Simulation summary

We ran ωB97X-D3(BJ) on the gas-phase reaction Mo(MeCp)(CO)(NO) + C6H5OH → MoH(OC6H5)(MeCp)(CO)(NO) (second reactant: a molecular model of a phenolic hydroxyl; surface modeled: an oxidised carbon mask, or a resist) (remark: the path may end in a higher isomer of the product) and found that its H–O distance in the product (broken bond) is 3.49 Å, its Mayer bond order of the broken H-O bond in the product is 0.00, its product Mo-H bond length (bond formed by the reaction) is 1.69 Å, its Mayer bond order of the new Mo-H bond in the product is 0.77, its product Mo-O bond length (bond formed by the reaction) is 2.03 Å and its Mayer bond order of the new Mo-O bond in the product is 0.69.
When Ni at the Σ11 (113)[1-10] symmetric tilt grain boundary in bcc Mo (substituting for Mo, 3.04 solute atoms per nm²) is calculated with LAK + Landauer transport (remark: the same calculation in r2SCAN missed its lab check on pure metals' clean boundaries; may not be converged), the ΔγGB (specific resistance change from the clean GB) is 0.242 fΩ m², the area-normalized resistance is 1.15 fΩ m², the average electron reflection coefficient is 57.5 % and the Landauer conductance per unit cross-sectional area is 0.4994 ×10¹⁵ S/m².
When nickel (space group No. 225) (stretched along [100], otherwise unconstrained) is calculated with RPBE (remark: not checked against measurements; in PBEsol an instability sets in before the peak), the engineering strain corresponding to the ideal tensile strength is 35 %.
When a lone Pt ad-atom on Pd(100) is calculated with transition-state theory on PBEsol (remark: the same calculation in r2SCAN+rVV10 missed its lab check on barriers; the prefactor is assumed, and may be tenfold off), the surface exchange rate per path for the adatom at 25 °C is 8.2 s⁻¹, the surface exchange rate per path for the adatom at 100 °C is 1600 s⁻¹, the surface exchange rate per path for the adatom at 250 °C is 680000 s⁻¹ and the surface exchange rate per path for the adatom at 400 °C is 1.9e+07 s⁻¹.
We ran rev-vdW-DF2 on the reaction Zr(N(CH3)2)3* → Zr(N(CH3)2)2* + N(CH3)2* on Al-terminated D023-ZrAl3(110) and found that its r(Zr···N) of the scissile bond in the transition structure is 3.39 Å, its magnitude of the TS imaginary frequency with the slab atoms held fixed is 38 cm-1 and its ZPE correction to the forward barrier is -0.02 eV.
We ran ωB97X-D3(BJ) on the gas-phase abstraction Sn(N(CH3)2)4 + OH → Sn(CH3NCH2)(N(CH3)2)3 + H2O and found that its length of the reacting C–H bond in the first reactant is 1.11 Å, its Mayer bond order of the reacting C-H bond in the first reactant is 0.95, its q(Sn) (Hirshfeld, reactant 1) is 0.66 e and its partial charge on the reacting carbon atom of the first reactant (Hirshfeld) is -0.07 e.
We ran r2SCAN with HSE06 band edges on interstitial As in MgZn7Se8 (space group F-43m) (an ordered alloy, in the growth that favours it most, with chemical potentials relative to the elements of 0 eV for As) (remark: a lower state may be missing; the guest may have taken a host atom's site; an unsure finite-size correction; not checked against measurements) and found that its formation energy in the +3 charge state with the Fermi level at the valence band maximum is 1.24 eV.
We ran DFT-PBEsol on an ordered alloy formed by replacing 1 out of every 8 Al atoms with C in aluminium nitride (space group No. 186) (wurtzite-derived Al₇CN₈ supercell, neutral, Cm, under [0001] uniaxial tension, remaining stresses fully relaxed) (remark: not checked against measurements; the cell distorts with no load, and only one orientation of that was followed; earlier instabilities weren't tested) and found that its tensile σ_ideal (first true-stress peak) is 28.8 GPa, its engineering strain corresponding to the ideal tensile strength is 11.2 % and its change in ideal tensile strength relative to the pure host is -30.0 %.